{"compound": "Al0.25Ga0.75N capped with Si3N4 on its polar surfaces", "system": "Ga atom (bonded to 1 H at 1.55 Å and 3 N at 1.98 to 1.99 Å; bonded to the added H; 0.7 Å into the Al0.25Ga0.75N from the interface at the metal face (0001) of Al0.25Ga0.75N) at interstitial H (charge -1; 0.9 Å into the amorphous Si3N4 from the interface at the metal face (0001) of Al0.25Ga0.75N) in a stack", "method": "HSE06 ΔSCF", "remark": "atoms' shifts narrowly missed their lab check; one small model of the interface; a bond of the stack has broken", "Ga 2p binding energy shift with respect to the same atom without the defect [eV]": -0.71}
{"compound": "interstitial O in the Si2N2O/Si(001) interface region", "system": "depth 0.6 Å in Si (interface 2), bonded to 2 Si in charge state 0 and to 2 Si in charge state -2", "method": "TASK", "remark": "one site in one model; one charge is only metastable; the defect moves or rebonds away from this site; the same calculation in HSE06 missed its lab check", "thermodynamic charge-state transition energy (0/-1) from the top of the silicon valence band [eV]": 4.09}
{"compound": "NH3* → NH2* + H*, Ir(111), 2.5 Me-amd nm⁻² precoverage", "system": "1.61 nm² cell, Me-amd: N,N'-dimethylacetamidinate", "method": "RPBE//rev-vdW-DF2", "remark": "not checked against measurements", "reaction energy for separately adsorbed reactants and products [eV]": 0.21}
{"compound": "Ru substituting for Co at the Σ5 (310)[001] symmetric tilt grain boundary in fluorite CoSi2", "system": "one solute atom per 0.89 nm²", "method": "DFT-r2SCAN", "remark": "not checked against measurements; the host has moments that may be an artifact; the fracture surfaces are metastable", "free-surface minus interface segregation energy per solute atom (Rice-Wang, negative = embrittling), with the most stable site on either fracture surface [eV]": -0.55, "ΔW_sep per unit area with the solute on its preferred fracture surface, at the most stable site [J m-2]": -0.10, "fracture-surface segregation energy, lowest over the sites of both surfaces, relative to substitutional solute in bulk CoSi2 (negative = attractive) [eV]": -1.90}